Task: estimate the r²SCAN+SOC result for the lanthanum germanide La4Ge3 (I-43d) (remark: doubtful).
Answer: density of states within about 0.4 eV of the Fermi level 0.380 states/eV per atom

Task: estimate the DD-r²SCANH result for C_{O} (site 1 of 4) in Mg2SiO4 (Cmc21) (1 out of 24).
Answer: calculated gap between filled and empty levels 4.638 eV